Computed values

DFT (PBE) predicts that a neutral indium-on-gallium antisite defect in indium gallium aluminum phosphide InGaAlP$_3$ (Imm2, #44) (30-atom cell, from the pure elements) has an E$_f$ of 0.4 eV.
DFT (LDA) gives WMo2ReS8 (Pmm2) an electronic density of states near the Fermi level (within about 0.4 eV) of 0.229 states/eV per atom.
hybrid DFT (HSE06) predicts that Sb8SeSTe10 (P-1) (remark: doubtful: the step to a band edge, which was taken from another method's bands, may not hold here) has a computed band gap E$_g$ of 0.0 eV.
DFT (r2SCAN) gives the (110) surface of rock-salt ZnO (Fm-3m) (6.0 Å film) a ⟨d$_{NN}$⟩ of 2.007 Å, a distance between the top and bottom atomic planes of the slab of 4.438 Å and a separation of the closest pair of atoms of 2.003 Å.